DFT results

La2TaSbO8 (space group Cm, no. 8) by r²SCAN → formation enthalpy -3.0 eV per atom
HfTiO4 (space group P21), (100) surface, 4.9 Å film by GGA-PBE → conduction band minimum below the vacuum level 4.6 eV
1T-SnSSe, two-dimensional crystal, 2-layer by PBE+D3(BJ) → cleaving energy 0.4 J m-2
LaEuV2O8 (space group I-4m2) by MS2 (remark: doubtful: it includes the strain energy of another functional's geometry) → formation enthalpy -3.0 eV per atom
TiNiCuZn (space group P4mm, no. 99), (110) surface, slab thickness = 6.5 Å by PET-OMat-S (machine-learned potential) → surface energy per unit area 1.5 J m-2
GeSi3C3Sn (space group P3m1, no. 156), (11-20) surface, slab thickness = 8.4 Å by r²SCAN (remark: doubtful: it includes the strain energy of another functional's geometry) → surface energy per unit area 0.9 J m-2
CoPd (space group C2/m), (001) surface, 13.1 Å film by BLYP → vacuum work function 4.4 eV
GeCr2SiSe6, In at the Si position in a sheet, on 1 of 4 sublattice sites by LDA → theoretical largest eigenvalue gap in the neighborhood of the Fermi level 0.484 eV, theoretical highest occupied to lowest unoccupied eigenvalue gap 0.392 eV
NaSnP (space group P63mc), (11-20) surface, 3.9 Å film by PET-OMat-S (machine-learned potential) → surface energy per unit area 0.4 J m-2
fluorite-type PtAl2 (space group Fm-3m) by GGA-PBE → DOS near EF (about ±0.4 eV) 0.388 states/eV per atom
Ga4Sb3As (space group P-43m, no. 215) by PET-OMat-S (machine-learned potential) → transverse wave speed cT in a polycrystalline solid 2.385 km s⁻¹, θD from elastic constants 258.0 K
Ni4P2SbAsS4 (space group P1, no. 1) by GGA-PBEsol → DOS near EF (about ±0.4 eV) 0.503 states/eV per atom
trirutile CoTa2O6, (001) surface, slab thickness = 9.0 Å by HSE06 → IP 7.4 eV
Sn2Ge3 (space group Cm) by GGA-PBEsol → formation enthalpy 0.0 eV per atom
LaBO3, slab model of the (010) surface, with a thickness of about 8 Å by GGA-PBEsol → conduction band minimum below the vacuum level 2.8 eV
Pt2Mo-type VNi2, (110) surface, slab thickness = 8.1 Å by LDA → vacuum work function 4.9 eV
Au4N3F3 (space group C2, no. 5), (100) surface, slab thickness = 13.4 Å by GGA-PBE → surface energy per unit area 0.5 J m-2
TaNbAsP (space group Imm2, no. 44), (010) surface, slab thickness = 3.4 Å by GGA-PBE → mean NN distance 2.460 angstrom, geometric slab thickness excluding atomic radii 4.881 angstrom, shortest interatomic distance d_min 2.425 angstrom
Ga2AlAsSb2 (space group P3m1, no. 156), neutral Al vacancy, simulation box of 24 atoms by r²SCAN → theoretical highest occupied to lowest unoccupied eigenvalue gap 0.000 eV
In2B (space group Pnnm, no. 58), (001) surface, slab thickness = 3.8 Å by GGA-PBE → surface energy per unit area 0.5 J m-2
LaBa2TaO6 (space group C2/m, no. 12), (010) surface, slab thickness = 9.1 Å by GGA-PBEsol → mean NN distance 2.146 angstrom, geometric slab thickness excluding atomic radii 8.512 angstrom, shortest interatomic distance d_min 1.876 angstrom
AlPO4 (space group I-4, no. 82), (100) surface, slab thickness = 5.1 Å by HSE06@PBE → IP 9.8 eV
InGaPAs (space group P3m1, no. 156), neutral In vacancy (next to 4 As), vs. pure elements, 36 atoms/cell by GGA-PBE → formation energy 2.4 eV
Nb2CN (space group P3m1), (11-20) surface, 6.6 Å film by GGA-PBE → mean NN distance 1.990 angstrom, geometric slab thickness excluding atomic radii 4.983 angstrom, shortest interatomic distance d_min 1.952 angstrom